{"formula": "WMo3C4", "sg": "P63/mmc", "case": "+2.4% biaxial strain in the (0001) plane", "xc": "PET-OMAD-S (machine-learned potential)", "average volume per atom [Å³ per atom]": 11}